DFT results

[r2SCAN meta-GGA] Ru2Al3 (I4/mmm), migration of the helium interstitial, highest saddle point for diffusion in the (001) plane, He coordinated by 2 Al: minimum He-Al distance = 1.68 Å, distance from He to the nearest ideal Al lattice site = 1.35 Å, He jump distance = 2.29 Å